Calculated properties

[RPBE] Br2 on unpassivated, bare Ru(0001), coverage 0.99 per nm², reacted: split into 2 × Br (on Ru), 1 Br-Br bond opened: shortest bond from adsorbate Br to surface Ru = 2.63 angstrom